TASK run on near-interface V_O–H defect in the m-HfO2(001)/a-SiO2 stack, d = 0.8 Å from interface 2 into m-HfO2 (remark: one site in one model; shallow levels aren't counted; the passivant doesn't stay bonded at the defect; includes a wider rearrangement of the stack; its depth differs with its charge) finished: most stable charge state for EF at the valence band maximum of monoclinic HfO2 = 3 e, defect charge state favoured when the Fermi level sits at the conduction-band minimum of m-HfO2 = -1 e